Relaxed structures from a DFT study of Ag on Zn's site in ZnS (F-43m)

They can include metastable forms and reference structures, such as a clean host or a free molecule. Learned potentials proposed many of the starting structures, and made any amorphous part.

A periodic cell (AgS108Zn107, charge -1), relaxed in HSE06:
216
Lattice="0 16.1704 0 -16.1704 0 0 0 0 16.1704" pbc="T T T"
Zn -10.796 0 0
Zn -5.375 0 0
Zn -13.468 2.702 0.021
Zn -8.085 2.693 0
Zn -5.402 5.402 0.002
Zn 0 5.375 0
Zn -13.478 8.085 0
Zn -8.085 8.085 0
Zn -2.692 8.085 0
Zn -10.769 10.769 0.002
Zn 0 10.796 0
Zn -8.085 13.478 0
Zn -2.702 13.468 0.02
Ag -0.001 16.168 0.002
S -9.435 1.347 1.347
S -6.741 4.045 1.35
S -14.823 6.736 1.347
S -4.044 6.741 1.35
S -12.126 9.43 1.35
S -1.347 9.435 1.347
S -9.429 12.126 1.35
S -6.735 14.823 1.347
S -14.734 1.437 1.436
S -4.041 1.352 1.351
S -1.351 4.041 1.351
S -12.101 4.07 1.351
S -9.426 6.745 1.352
S -6.745 9.426 1.351
S -14.819 12.129 1.351
S -4.07 12.101 1.35
S -1.438 14.733 1.438
S -12.129 14.819 1.351
Zn -13.468 0.021 2.702
Zn -8.085 0 2.692
Zn -16.15 2.702 2.702
Zn -10.784 2.697 2.697
Zn -5.385 2.691 2.69
Zn -13.474 5.387 2.697
Zn -8.085 5.39 2.697
Zn -2.69 5.386 2.69
Zn -10.781 8.085 2.697
Zn -5.39 8.085 2.697
Zn 0 8.085 2.692
Zn -13.48 10.785 2.691
Zn -8.085 10.781 2.697
Zn -2.697 10.784 2.697
Zn -10.785 13.48 2.691
Zn -5.386 13.474 2.697
Zn -0.02 13.468 2.702
Zn -2.702 16.15 2.702
S -6.741 1.35 4.044
S -1.351 1.351 4.041
S -9.43 4.046 4.046
S -4.044 4.044 4.044
S -12.124 6.741 4.046
S -6.738 6.738 4.045
S -1.35 6.741 4.044
S -14.82 9.43 4.044
S -9.432 9.433 4.045
S -4.046 9.43 4.046
S -12.126 12.127 4.044
S -6.74 12.124 4.046
S -14.819 14.819 4.041
S -9.429 14.821 4.044
S -12.101 1.351 4.07
S -14.82 4.07 4.07
S -1.351 12.101 4.07
S -4.07 14.82 4.07
Zn -5.402 0.002 5.402
Zn 0 0 5.374
Zn -13.474 2.697 5.387
Zn -8.085 2.697 5.39
Zn -2.691 2.691 5.385
Zn -10.78 5.39 5.39
Zn -5.389 5.389 5.389
Zn -0.002 5.402 5.401
Zn -13.473 8.085 5.39
Zn -8.085 8.085 5.39
Zn -2.697 8.085 5.39
Zn -16.169 10.769 5.402
Zn -10.782 10.782 5.389
Zn -5.39 10.78 5.39
Zn -13.48 13.48 5.386
Zn -8.085 13.473 5.39
Zn -2.697 13.474 5.386
Zn -10.769 16.169 5.402
S -14.823 1.347 6.735
S -9.426 1.352 6.745
S -4.044 1.35 6.741
S -12.124 4.046 6.74
S -6.738 4.045 6.738
S -1.35 4.045 6.741
S -14.819 6.745 6.745
S -9.432 6.739 6.739
S -4.045 6.738 6.738
S -12.125 9.433 6.738
S -6.739 9.432 6.739
S -1.352 9.426 6.745
S -14.82 12.126 6.741
S -9.432 12.125 6.738
S -4.046 12.124 6.74
S -12.126 14.821 6.741
S -6.745 14.819 6.745
S -1.347 14.823 6.735
Zn -13.478 0 8.085
Zn -8.085 0 8.085
Zn -2.692 0 8.085
Zn -10.781 2.697 8.085
Zn -5.39 2.697 8.085
Zn 0 2.692 8.085
Zn -13.473 5.39 8.085
Zn -8.085 5.39 8.085
Zn -2.697 5.39 8.085
Zn -10.78 8.085 8.085
Zn -5.39 8.085 8.085
Zn 0 8.085 8.085
Zn -13.473 10.781 8.085
Zn -8.085 10.78 8.085
Zn -2.697 10.781 8.085
Zn -10.781 13.473 8.085
Zn -5.39 13.473 8.085
Zn 0 13.478 8.085
S -1.347 1.347 9.435
S -12.126 1.35 9.429
S -6.745 1.352 9.426
S -14.82 4.045 9.429
S -9.432 4.045 9.432
S -4.046 4.046 9.43
S -12.125 6.738 9.432
S -6.739 6.739 9.432
S -1.352 6.745 9.426
S -14.819 9.426 9.426
S -9.432 9.432 9.432
S -4.045 9.433 9.432
S -12.124 12.124 9.43
S -6.738 12.125 9.432
S -1.35 12.126 9.429
S -14.823 14.823 9.435
S -9.426 14.819 9.426
S -4.044 14.821 9.429
Zn -10.769 0.002 10.769
Zn 0 0 10.796
Zn -13.48 2.691 10.785
Zn -8.085 2.697 10.781
Zn -2.697 2.697 10.784
Zn -16.169 5.402 10.769
Zn -10.782 5.389 10.782
Zn -5.39 5.39 10.78
Zn -13.473 8.085 10.781
Zn -8.085 8.085 10.78
Zn -2.697 8.085 10.781
Zn -10.78 10.78 10.78
Zn -5.389 10.782 10.782
Zn -0.002 10.769 10.769
Zn -13.474 13.474 10.784
Zn -8.085 13.473 10.781
Zn -2.691 13.48 10.785
Zn -5.402 16.169 10.769
S -14.819 1.351 12.129
S -9.43 1.35 12.126
S -4.07 1.351 12.101
S -12.126 4.044 12.126
S -6.741 4.046 12.124
S -1.351 4.07 12.101
S -14.82 6.741 12.126
S -9.432 6.738 12.125
S -4.046 6.741 12.124
S -12.124 9.43 12.124
S -6.738 9.433 12.125
S -1.35 9.43 12.126
S -14.82 12.101 12.101
S -9.43 12.124 12.124
S -4.044 12.127 12.126
S -12.101 14.82 12.101
S -6.741 14.821 12.126
S -1.351 14.819 12.129
Zn -8.085 0 13.478
Zn -2.702 0.021 13.468
Zn -10.785 2.691 13.48
Zn -5.387 2.697 13.474
Zn -0.021 2.702 13.468
Zn -13.48 5.386 13.48
Zn -8.085 5.39 13.473
Zn -2.697 5.387 13.474
Zn -10.781 8.085 13.473
Zn -5.39 8.085 13.473
Zn 0 8.085 13.478
Zn -13.474 10.784 13.474
Zn -8.085 10.781 13.473
Zn -2.691 10.785 13.48
Zn -16.15 13.469 13.468
Zn -10.784 13.474 13.474
Zn -5.386 13.48 13.48
Zn -13.468 16.15 13.468
S -1.436 1.436 14.734
S -14.734 14.734 14.734
S -6.735 1.347 14.823
S -12.129 1.351 14.819
S -14.819 4.041 14.819
S -9.429 4.045 14.82
S -4.07 4.07 14.82
S -12.126 6.741 14.82
S -6.745 6.745 14.819
S -1.347 6.736 14.823
S -14.823 9.435 14.823
S -9.426 9.426 14.819
S -4.044 9.43 14.82
S -12.101 12.101 14.82
S -6.741 12.126 14.82
S -1.351 12.129 14.819
S -9.435 14.823 14.823
S -4.041 14.819 14.819
Zn -2.702 2.702 16.149
Zn -13.468 13.468 16.15
Zn -10.769 5.402 16.169
Zn -5.402 10.769 16.169

A periodic cell (AgS108Zn107, net moment 1 μB), relaxed in HSE06:
216
Lattice="0 16.1704 0 -16.1704 0 0 0 0 16.1704" pbc="T T T"
Zn -5.392 0.001 0.003
Zn -8.083 2.698 -0.001
Zn -2.757 2.75 0.013
Zn -5.413 5.413 0.008
Zn -13.472 8.087 -0.001
Zn -8.088 8.083 0.001
Zn -2.698 8.088 0.001
Zn -10.757 10.757 0.007
Zn 0.001 10.778 0.003
Zn -13.421 13.414 0.012
Zn -2.734 13.436 0.014
Zn -8.083 13.473 0.001
S -9.429 1.348 1.347
S -14.744 1.428 1.345
S -12.106 4.065 1.348
S -1.359 4.061 1.346
S -14.823 6.742 1.348
S -12.11 14.812 1.346
S -4.055 1.354 1.354
S -6.743 4.047 1.352
S -9.43 6.74 1.353
S -4.048 6.745 1.352
S -12.124 9.427 1.352
S -6.748 9.422 1.355
S -1.35 9.432 1.35
S -14.817 12.116 1.354
S -9.426 12.123 1.352
S -4.078 12.092 1.359
S -1.437 14.733 1.401
S -6.738 14.821 1.35
Zn -8.083 -0.001 2.697
Zn -10.776 2.694 2.692
Zn -5.398 2.696 2.702
Zn -0.022 2.701 2.678
Zn -13.476 5.394 2.692
Zn -8.088 5.389 2.701
Zn -2.702 5.402 2.703
Zn -10.781 8.082 2.701
Zn -5.394 8.086 2.704
Zn -0.001 8.088 2.697
Zn -13.474 10.772 2.702
Zn -8.085 10.776 2.704
Zn -2.702 10.774 2.702
Zn -10.769 13.468 2.703
Zn -5.397 13.468 2.702
Zn -0.025 13.451 2.691
Zn -13.47 16.148 2.677
Zn -2.719 16.146 2.691
S -12.135 1.345 4.03
S -6.742 1.348 4.049
S -1.352 1.339 4.021
S -14.826 4.036 4.031
S -9.436 4.04 4.046
S -4.044 4.043 4.045
S -12.13 6.734 4.046
S -6.741 6.735 4.049
S -1.347 6.741 4.048
S -14.822 9.428 4.049
S -9.436 9.43 4.049
S -12.127 12.127 4.045
S -14.832 14.819 4.021
S -9.43 14.823 4.048
S -4.047 9.427 4.053
S -6.743 12.123 4.053
S -1.354 12.105 4.061
S -4.065 14.816 4.061
Zn -5.398 0 5.401
Zn -13.482 2.689 5.385
Zn -8.089 2.694 5.394
Zn -2.691 2.687 5.38
Zn -10.783 5.387 5.393
Zn -5.391 5.388 5.394
Zn -0.003 5.385 5.388
Zn -13.476 8.082 5.394
Zn -8.086 8.084 5.395
Zn -2.696 8.086 5.399
Zn -10.782 10.78 5.394
Zn -5.39 10.781 5.398
Zn 0 10.772 5.401
Zn -13.483 13.479 5.38
Zn -8.085 13.475 5.399
Zn -2.698 13.472 5.39
Zn -10.785 16.167 5.387
Zn -0.003 16.168 5.375
S -14.828 1.343 6.731
S -9.44 1.346 6.736
S -4.038 1.347 6.737
S -12.134 4.036 6.732
S -6.739 4.04 6.739
S -1.347 4.035 6.734
S -14.824 6.73 6.736
S -9.436 6.735 6.738
S -4.043 6.735 6.741
S -12.13 9.432 6.739
S -6.739 9.431 6.742
S -1.349 9.431 6.748
S -14.824 12.133 6.737
S -9.436 12.127 6.741
S -4.042 12.128 6.745
S -12.135 14.824 6.734
S -6.74 14.821 6.748
S -1.346 14.824 6.732
Zn -13.481 -0.001 8.086
Zn -8.087 0.002 8.084
Zn -2.689 0 8.086
Zn -10.787 2.693 8.085
Zn -5.386 2.694 8.082
Zn -0.001 2.69 8.086
Zn -13.477 5.383 8.085
Zn -8.085 5.389 8.084
Zn -2.693 5.385 8.082
Zn -16.169 8.083 8.084
Zn -10.781 8.085 8.084
Zn -5.389 8.086 8.087
Zn -13.476 10.785 8.082
Zn -8.084 10.782 8.087
Zn -2.692 10.787 8.093
Zn -10.785 13.477 8.082
Zn -5.384 13.478 8.093
Zn 0 13.481 8.086
S -12.133 1.348 9.433
S -6.734 1.348 9.429
S -1.344 1.345 9.44
S -14.823 4.038 9.433
S -9.435 4.041 9.426
S -4.041 4.041 9.431
S -12.13 6.735 9.426
S -6.738 6.737 9.43
S -1.349 6.74 9.426
S -14.823 9.436 9.428
S -9.433 9.432 9.429
S -4.042 9.436 9.433
S -12.129 12.129 9.43
S -6.735 12.129 9.433
S -1.345 12.137 9.441
S -14.825 14.826 9.44
S -9.431 14.822 9.426
S -4.033 14.825 9.441
Zn -16.167 0.003 10.798
Zn -10.771 0.003 10.769
Zn -5.388 0.002 10.781
Zn -13.48 2.69 10.789
Zn -8.082 2.697 10.772
Zn -2.694 2.696 10.782
Zn -16.168 5.399 10.77
Zn -10.78 5.39 10.774
Zn -5.388 5.391 10.775
Zn -13.473 8.088 10.772
Zn -8.084 8.087 10.776
Zn -2.694 8.088 10.776
Zn -10.779 10.782 10.775
Zn -5.386 10.785 10.781
Zn 0.002 10.782 10.78
Zn -13.474 13.476 10.782
Zn -8.083 13.477 10.776
Zn -2.683 13.488 10.8
S -14.821 1.349 12.149
S -9.425 1.348 12.12
S -4.044 1.352 12.131
S -12.125 4.045 12.124
S -6.739 4.045 12.119
S -1.352 4.064 12.112
S -14.822 6.745 12.119
S -9.432 6.738 12.12
S -4.045 6.743 12.12
S -12.125 9.431 12.119
S -6.736 9.435 12.122
S -1.347 9.434 12.125
S -14.818 12.125 12.13
S -9.427 12.126 12.12
S -4.039 12.132 12.131
S -12.106 14.819 12.112
S -6.736 14.824 12.125
S -1.337 14.833 12.162
Zn -8.083 0.001 13.473
Zn -2.698 0.013 13.502
Zn -10.766 2.702 13.463
Zn -5.397 2.701 13.473
Zn -0.005 2.725 13.469
Zn -13.468 5.405 13.463
Zn -8.083 5.394 13.467
Zn -2.7 5.398 13.472
Zn -10.776 8.088 13.467
Zn -5.39 8.088 13.47
Zn 0.001 8.087 13.473
Zn -13.469 10.774 13.473
Zn -8.082 10.78 13.47
Zn -2.692 10.78 13.477
Zn -16.157 13.472 13.501
Zn -10.772 13.47 13.471
Zn -5.39 13.478 13.477
Zn -13.445 16.165 13.469
S -6.738 1.349 14.822
S -12.106 1.355 14.813
S -1.427 1.477 14.798
S -9.426 4.048 14.818
S -14.816 4.065 14.813
S -4.081 4.082 14.815
S -12.122 6.745 14.818
S -6.746 6.748 14.816
S -1.35 6.742 14.82
S -14.821 9.432 14.822
S -9.422 9.424 14.815
S -4.045 9.431 14.82
S -12.088 12.089 14.815
S -6.739 12.126 14.82
S -1.35 12.125 14.83
S -14.694 14.742 14.797
S -9.428 14.82 14.82
S -4.045 14.82 14.83
Zn -13.425 2.745 16.131
Ag -0.003 16.168 16.137
Zn -10.772 -0.001 16.168
Zn -10.765 5.405 16.161
Zn -0.001 5.398 16.168
Zn -5.41 10.761 16.168

A periodic cell (AgS108Zn107, charge +1, net moment 2 μB), relaxed in HSE06:
216
Lattice="0 16.1704 0 -16.1704 0 0 0 0 16.1704" pbc="T T T"
Zn -8.083 2.697 -0.001
Zn -2.71 2.707 0.026
Zn -5.391 5.392 0.006
Zn -13.474 8.087 -0.001
Zn -8.088 8.082 -0.001
Zn -2.696 8.088 0.001
Zn -10.778 10.779 0.006
Zn -5.408 10.762 -0.001
Zn -0.003 10.775 0.003
Zn -2.736 13.435 0.018
Zn -13.463 13.461 0.026
Zn -8.083 13.474 0.001
Ag -0.035 16.133 0.035
Zn -5.395 16.167 0.003
S -9.43 1.348 1.347
S -6.735 4.04 1.347
S -1.344 4.047 1.344
S -12.112 4.059 1.349
S -14.822 6.74 1.347
S -9.432 6.739 1.349
S -4.042 6.737 1.347
S -12.13 9.436 1.347
S -1.35 9.434 1.35
S -9.433 12.128 1.347
S -12.123 14.826 1.344
S -6.737 14.82 1.35
S -4.039 1.339 1.351
S -14.748 1.422 1.371
S -6.748 9.422 1.351
S -14.831 12.133 1.351
S -4.074 12.097 1.362
S -1.441 14.732 1.441
Zn -8.083 -0.001 2.696
Zn -10.772 2.697 2.692
Zn -5.393 2.694 2.699
Zn -0.026 2.707 2.711
Zn -13.474 5.398 2.692
Zn -8.084 5.39 2.695
Zn -2.701 5.396 2.7
Zn -10.781 8.087 2.695
Zn -5.395 8.081 2.698
Zn -0.001 8.088 2.696
Zn -13.476 10.778 2.699
Zn -8.09 10.775 2.698
Zn -2.705 10.768 2.705
Zn -0.018 13.435 2.736
Zn -10.774 13.47 2.7
Zn -5.403 13.465 2.705
Zn -13.462 16.144 2.711
Zn -2.737 16.153 2.737
S -6.738 1.347 4.043
S -1.352 1.34 4.039
S -12.13 1.351 4.038
S -14.819 4.04 4.038
S -9.433 4.042 4.042
S -4.041 4.04 4.041
S -12.128 6.737 4.042
S -6.74 6.733 4.045
S -1.347 6.737 4.042
S -14.823 9.432 4.043
S -9.438 9.43 4.044
S -12.13 12.13 4.041
S -14.831 14.819 4.039
S -9.433 14.824 4.042
S -4.05 9.422 4.05
S -6.749 12.12 4.05
S -1.362 12.096 4.074
S -4.075 14.808 4.075
Zn -5.409 0.001 5.409
Zn -13.476 2.694 5.396
Zn -8.084 2.696 5.389
Zn -2.699 2.695 5.393
Zn -10.778 5.392 5.389
Zn -5.391 5.388 5.391
Zn -0.006 5.393 5.392
Zn -13.475 8.087 5.389
Zn -8.087 8.084 5.391
Zn -2.699 8.081 5.395
Zn -10.782 10.779 5.391
Zn -5.395 10.775 5.395
Zn 0.001 10.762 5.408
Zn -13.476 13.471 5.392
Zn -8.09 13.472 5.395
Zn -2.705 13.465 5.403
Zn -10.778 16.164 5.392
Zn -0.003 16.167 5.396
S -14.824 1.346 6.736
S -9.434 1.349 6.734
S -4.044 1.347 6.738
S -12.127 4.043 6.733
S -6.738 4.041 6.738
S -1.347 4.041 6.735
S -14.822 6.737 6.734
S -9.434 6.736 6.738
S -4.045 6.733 6.74
S -12.13 9.433 6.738
S -6.742 9.428 6.742
S -1.351 9.422 6.748
S -14.823 12.127 6.738
S -9.438 12.125 6.74
S -4.051 12.12 6.748
S -12.13 14.823 6.735
S -6.749 14.819 6.748
S -1.35 14.82 6.737
Zn -13.474 0.001 8.083
Zn -8.088 0.001 8.088
Zn -2.696 -0.001 8.082
Zn -10.777 2.699 8.081
Zn -5.389 2.696 8.084
Zn 0.001 2.697 8.083
Zn -13.472 5.394 8.081
Zn -8.084 5.391 8.083
Zn -2.695 5.39 8.084
Zn -10.779 8.087 8.083
Zn -5.391 8.084 8.086
Zn 0.001 8.082 8.088
Zn -13.475 10.781 8.084
Zn -8.087 10.779 8.086
Zn -2.699 10.775 8.09
Zn -10.781 13.475 8.084
Zn -5.395 13.472 8.09
Zn -0.001 13.474 8.082
S -12.123 1.35 9.425
S -6.734 1.349 9.434
S -1.347 1.348 9.43
S -14.821 4.047 9.425
S -9.43 4.044 9.43
S -4.042 4.042 9.433
S -12.127 6.74 9.43
S -6.738 6.736 9.434
S -1.349 6.739 9.431
S -14.822 9.436 9.434
S -9.434 9.433 9.434
S -4.045 9.43 9.438
S -12.128 12.128 9.433
S -6.74 12.125 9.438
S -1.347 12.128 9.433
S -14.822 14.824 9.43
S -9.431 14.821 9.431
S -4.042 14.824 9.433
Zn -16.166 0.005 10.769
Zn -10.767 0.01 10.767
Zn -13.462 2.709 10.763
Zn -8.081 2.699 10.777
Zn -2.692 2.697 10.772
Zn -16.161 5.403 10.767
Zn -10.775 5.396 10.775
Zn -5.389 5.392 10.778
Zn -13.472 8.089 10.777
Zn -8.084 8.087 10.779
Zn -2.695 8.086 10.781
Zn -10.778 10.781 10.778
Zn -5.391 10.779 10.782
Zn -0.006 10.778 10.778
Zn -13.474 13.478 10.771
Zn -8.084 13.475 10.781
Zn -2.701 13.469 10.773
Zn -5.392 16.164 10.777
S -9.425 1.35 12.123
S -14.813 1.358 12.11
S -4.038 1.351 12.13
S -12.122 4.048 12.122
S -6.733 4.043 12.127
S -1.349 4.059 12.111
S -14.821 6.745 12.124
S -9.43 6.74 12.127
S -4.042 6.737 12.129
S -12.127 9.437 12.127
S -6.738 9.433 12.13
S -1.347 9.436 12.13
S -14.819 12.132 12.13
S -9.433 12.128 12.128
S -4.041 12.13 12.13
S -12.111 14.821 12.11
S -6.735 14.823 12.13
S -1.344 14.826 12.122
Zn -13.43 0.035 13.429
Zn -16.136 2.739 13.43
Zn -8.083 0.001 13.473
Zn -10.763 2.709 13.462
Zn -5.396 2.694 13.476
Zn -13.462 5.407 13.462
Zn -8.081 5.394 13.472
Zn -2.692 5.398 13.474
Zn -10.777 8.089 13.472
Zn -5.389 8.087 13.475
Zn 0.001 8.087 13.474
Zn -13.477 10.774 13.476
Zn -8.084 10.781 13.475
Zn -2.699 10.778 13.476
Zn -10.772 13.478 13.473
Zn -5.393 13.471 13.476
Zn -0.026 13.46 13.462
Zn -2.711 16.143 13.462
S -1.37 1.421 14.747
S -14.747 14.802 14.746
S -6.736 1.346 14.824
S -12.111 1.357 14.813
S -9.426 4.047 14.821
S -4.037 4.04 14.819
S -14.813 4.059 14.813
S -12.124 6.745 14.821
S -6.734 6.736 14.822
S -1.347 6.74 14.822
S -14.824 9.435 14.824
S -9.434 9.436 14.822
S -4.043 9.432 14.823
S -12.131 12.133 14.819
S -6.738 12.127 14.823
S -1.351 12.133 14.831
S -9.43 14.824 14.822
S -4.039 14.819 14.831
Zn -13.431 2.739 16.136
Zn -10.769 0.005 16.166
Zn -16.166 5.401 16.166
Zn -10.768 5.403 16.161

A periodic cell (AgS108Zn107, net moment 1 μB), relaxed in HSE06:
216
Lattice="0 16.1704 0 -16.1704 0 0 0 0 16.1704" pbc="T T T"
Zn -13.472 2.724 0.005
Zn -8.087 2.689 0.001
Zn -2.678 2.701 0.021
Zn -16.169 5.398 0.001
Zn -5.388 5.385 0.003
Zn -13.474 8.087 0
Zn -8.085 8.083 -0.001
Zn -2.698 8.087 0.002
Zn -10.781 10.782 -0.001
Zn -5.402 10.772 0
Zn -0.004 10.778 -0.001
Zn -8.087 13.481 0
Zn -2.69 13.451 0.025
Ag -16.143 16.167 0.003
Zn -5.375 16.167 0.003
S -9.441 1.344 1.344
S -6.734 4.034 1.347
S -9.426 6.739 1.349
S -4.049 6.741 1.348
S -12.125 9.433 1.347
S -6.749 9.431 1.349
S -9.441 12.137 1.346
S -12.163 14.833 1.338
S -6.733 14.824 1.346
S -4.02 1.338 1.351
S -14.801 1.475 1.429
S -12.114 4.063 1.352
S -1.347 4.061 1.359
S -14.821 6.742 1.35
S -1.351 9.431 1.35
S -14.83 12.123 1.351
S -4.061 12.105 1.354
S -1.398 14.73 1.44
Zn -13.503 0.012 2.699
Zn -8.087 -0.001 2.69
Zn -10.783 2.696 2.694
Zn -5.379 2.686 2.691
Zn -13.472 5.398 2.7
Zn -8.082 5.384 2.693
Zn -2.704 5.401 2.702
Zn -10.777 8.087 2.694
Zn -5.4 8.085 2.696
Zn -0.002 8.087 2.698
Zn -13.476 10.779 2.693
Zn -8.094 10.786 2.692
Zn -2.703 10.773 2.702
Zn -0.013 13.432 2.738
Zn -10.801 13.487 2.683
Zn -5.39 13.472 2.698
Zn -2.69 16.145 2.719
Zn -0.014 2.75 2.758
S -6.737 1.346 4.037
S -12.132 1.352 4.045
S -9.431 4.04 4.041
S -4.045 4.043 4.044
S -12.12 6.743 4.045
S -6.742 6.734 4.043
S -1.353 6.744 4.048
S -14.82 9.43 4.045
S -9.433 9.435 4.042
S -4.054 9.427 4.048
S -12.131 12.131 4.039
S -6.746 12.128 4.042
S -14.83 14.819 4.047
S -9.441 14.825 4.033
S -1.355 1.353 4.056
S -14.815 4.082 4.081
S -1.359 12.09 4.08
S -4.061 14.816 4.065
Zn -10.781 0.001 5.388
Zn -5.402 -0.001 5.398
Zn -0.004 0.001 5.393
Zn -13.474 2.7 5.397
Zn -8.083 2.693 5.386
Zn -2.703 2.696 5.399
Zn -10.775 5.391 5.389
Zn -5.395 5.388 5.391
Zn -0.008 5.413 5.413
Zn -13.47 8.087 5.39
Zn -8.087 8.086 5.389
Zn -2.705 8.085 5.395
Zn -16.168 10.759 5.411
Zn -10.781 10.784 5.386
Zn -5.399 10.78 5.39
Zn -13.477 13.477 5.391
Zn -8.094 13.478 5.384
Zn -2.703 13.468 5.397
S -14.823 1.349 6.739
S -9.429 1.347 6.735
S -4.05 1.347 6.743
S -12.119 4.045 6.74
S -6.74 4.04 6.739
S -1.353 4.046 6.744
S -14.816 6.748 6.747
S -9.43 6.737 6.738
S -4.05 6.734 6.741
S -12.122 9.434 6.736
S -6.742 9.431 6.739
S -1.356 9.422 6.749
S -14.82 12.125 6.74
S -9.433 12.128 6.735
S -4.054 12.123 6.744
S -12.125 14.823 6.737
S -6.749 14.821 6.74
S -1.351 14.82 6.739
Zn -13.474 0 8.083
Zn -8.085 0.001 8.087
Zn -10.772 2.696 8.083
Zn -5.395 2.694 8.089
Zn 0 2.698 8.084
Zn -13.468 5.393 8.083
Zn -8.085 5.389 8.086
Zn -2.702 5.389 8.089
Zn -10.777 8.086 8.084
Zn -5.396 8.084 8.087
Zn -0.002 8.082 8.088
Zn -13.47 10.78 8.083
Zn -8.087 10.781 8.085
Zn -2.705 10.776 8.085
Zn -10.776 13.476 8.084
Zn -5.4 13.474 8.085
Zn -0.002 13.472 8.083
Zn -2.698 16.169 8.083
S -12.12 1.348 9.426
S -6.737 1.346 9.441
S -1.348 1.347 9.429
S -14.819 4.048 9.426
S -9.427 4.04 9.436
S -4.047 4.04 9.437
S -12.12 6.737 9.433
S -6.739 6.734 9.436
S -1.354 6.74 9.43
S -14.816 9.424 9.422
S -9.43 9.432 9.434
S -4.05 9.43 9.436
S -12.12 12.125 9.428
S -6.742 12.127 9.436
S -1.353 12.122 9.426
S -14.821 14.82 9.428
S -9.426 14.821 9.432
S -4.049 14.823 9.43
Zn -16.168 -0.001 10.772
Zn -10.771 0.002 10.773
Zn -13.464 2.702 10.766
Zn -8.086 2.692 10.788
Zn -2.693 2.694 10.776
Zn -16.161 5.406 10.765
Zn -10.774 5.39 10.781
Zn -5.394 5.387 10.784
Zn -13.468 8.087 10.777
Zn -8.085 8.084 10.782
Zn -2.702 8.082 10.781
Zn -10.775 10.782 10.78
Zn -5.395 10.779 10.783
Zn -0.008 10.757 10.758
Zn -13.472 13.47 10.772
Zn -8.082 13.477 10.786
Zn -2.704 13.468 10.77
Zn -5.388 16.167 10.786
S -9.434 1.347 12.134
S -4.031 1.344 12.134
S -14.814 1.354 12.106
S -12.124 4.045 12.126
S -6.733 4.036 12.135
S -1.349 4.066 12.104
S -14.819 6.745 12.123
S -9.427 6.734 12.13
S -4.047 6.734 12.13
S -12.119 9.43 12.125
S -6.74 9.432 12.131
S -1.353 9.427 12.124
S -14.815 12.089 12.088
S -9.431 12.129 12.13
S -4.045 12.126 12.128
S -12.114 14.819 12.107
S -6.734 14.824 12.136
S -1.347 14.811 12.11
Zn -16.132 2.747 13.423
Zn -0.013 13.413 13.42
Zn -13.472 16.164 13.447
Zn -8.087 -0.001 13.482
Zn -10.79 2.69 13.481
Zn -5.385 2.688 13.482
Zn -13.464 5.405 13.469
Zn -8.085 5.382 13.478
Zn -2.693 5.394 13.476
Zn -10.772 8.088 13.474
Zn -5.395 8.081 13.477
Zn 0 8.087 13.473
Zn -13.474 10.773 13.47
Zn -8.082 10.785 13.477
Zn -2.703 10.772 13.474
Zn -10.783 13.476 13.474
Zn -5.379 13.479 13.484
Zn -2.677 16.15 13.47
S -1.344 1.43 14.741
S -14.8 14.741 14.696
S -12.151 1.348 14.822
S -6.732 1.342 14.828
S -9.434 4.037 14.823
S -4.031 4.036 14.826
S -14.814 4.065 14.816
S -12.12 6.745 14.822
S -6.737 6.73 14.824
S -1.348 6.741 14.823
S -14.823 9.431 14.822
S -9.429 9.436 14.823
S -4.05 9.428 14.823
S -12.131 12.125 14.819
S -6.737 12.133 14.824
S -1.354 12.115 14.817
S -9.441 14.826 14.826
S -4.02 14.819 14.832
Zn -10.799 0.003 16.168
Zn -10.771 5.398 16.168
Zn -13.503 13.471 16.157
